First-principles data

harmonic transition-state theory on rev-vdW-DF2 run on the reaction cyclo[C(CHC)CHCHCHCH]* → CHCHCHC(CH)CHC* on Ru(0001) precovered with 2.0 CN per nm², 1.02 nm² cell (remark: this method missed its lab check on clean surfaces' barriers) finished: log10 of the forward rate constant in s⁻¹ (200 °C) = 2.9, log10 of the forward rate constant in s⁻¹ (300 °C) = 4.6, log10 of the forward rate constant in s⁻¹ (400 °C) = 5.9, log10 of the backward rate constant in s⁻¹ (300 °C) = 8.1
harmonic transition-state theory on rev-vdW-DF2 run on SiI2OC(CH3)(CHC(CH3)(O))* → SiIOC(CH3)(CHC(CH3)(O))* + I* on Ni/Si-terminated NiSi(111) (remark: this method missed its lab check on barriers; no saddle was found on the path) finished: log10 of the forward rate constant in s⁻¹ (200 °C) = 11.8, log10 of the forward rate constant in s⁻¹ (300 °C) = 12.2, log10 of the forward rate constant in s⁻¹ (400 °C) = 12.6, log10 of the backward rate constant in s⁻¹ (300 °C, per site at unit coverages) = 8.1
harmonic transition-state theory on optB88-vdW//rev-vdW-DF2 run on fragmentation of adsorbed SiI3N(CH3)2 into N(CH3)2 and SiI3 adspecies on Si-terminated TaSi2(10-12) (remark: the same calculation in rev-vdW-DF2 missed its lab check on barriers; only an estimate, as no saddle converged; further bonds break past the saddle) finished: log10 of the forward rate constant in s⁻¹ (200 °C) = 11.0, log10 of the forward rate constant in s⁻¹ (300 °C) = 11.2, log10 of the forward rate constant in s⁻¹ (400 °C) = 11.3, log10 of the backward rate constant in s⁻¹ (300 °C, per site at unit coverages) = 0.5, log10 of the reaction probability per collision from the gas (300 °C) = -0.1
harmonic transition-state theory on r2SCAN+rVV10//rev-vdW-DF2 run on dissociation of adsorbed SiCl2I into adsorbed SiCl2 and an adsorbed I atom on Si-terminated IrSi(011) (axes b < a < c) (remark: the same calculation in rev-vdW-DF2 missed its lab check on barriers) finished: log10 of the forward rate constant in s⁻¹ (200 °C) = 11.1, log10 of the forward rate constant in s⁻¹ (300 °C) = 11.3, log10 of the forward rate constant in s⁻¹ (400 °C) = 11.5, log10 of the backward rate constant in s⁻¹ (300 °C, per site at unit coverages) = 4.7
harmonic transition-state theory on rev-vdW-DF2 run on CH3NCHC(CH2)O_ad → CH3NCC(CH2)O_ad + H_ad on δ-Ni2Si (100) (Ni-terminated, axes b < a < c) (remark: this method missed its lab check on barriers) finished: log10 of the forward rate constant in s⁻¹ (200 °C) = 4.7, log10 of the forward rate constant in s⁻¹ (300 °C) = 6.3, log10 of the forward rate constant in s⁻¹ (400 °C) = 7.4, log10 of the backward rate constant in s⁻¹ (300 °C, per site at unit coverages) = 10.5
harmonic transition-state theory on rev-vdW-DF2 run on surface reaction CH3NCH2_ads → CH3NCH_ads + H_ads on single-crystal Mo(321) (remark: this method missed its lab check on barriers) finished: log10 of the forward rate constant in s⁻¹ (200 °C) = 9.3, log10 of the forward rate constant in s⁻¹ (300 °C) = 10.0, log10 of the forward rate constant in s⁻¹ (400 °C) = 10.5, log10 of the backward rate constant in s⁻¹ (300 °C, per site at unit coverages) = 4.7, log10 of the reaction probability per collision from the gas (300 °C) = 0.0
harmonic transition-state theory on rev-vdW-DF2 run on reaction cyclo[CH2CH2CH2CH2CH]* → cyclo[CH2CH2CH2CHCH]* + H* on Si-terminated ZrSi2(021) (axes c < a < b) (remark: this method missed its lab check on barriers) finished: log10 of the forward rate constant in s⁻¹ (200 °C) = -0.8, log10 of the forward rate constant in s⁻¹ (300 °C) = 1.5, log10 of the forward rate constant in s⁻¹ (400 °C) = 3.1, log10 of the backward rate constant in s⁻¹ (300 °C, per site at unit coverages) = 2.0
harmonic transition-state theory on r2SCAN+rVV10//rev-vdW-DF2 run on the reaction CCCC* → 2 C2* on Al-terminated γ-TiAl(110) (remark: the same calculation in rev-vdW-DF2 missed its lab check on barriers; the slab's lower magnetic state isn't used) finished: log10 of the forward rate constant in s⁻¹ (200 °C) = 4.7, log10 of the forward rate constant in s⁻¹ (300 °C) = 6.3, log10 of the forward rate constant in s⁻¹ (400 °C) = 7.3, log10 of the backward rate constant in s⁻¹ (300 °C, per site at unit coverages) = 6.7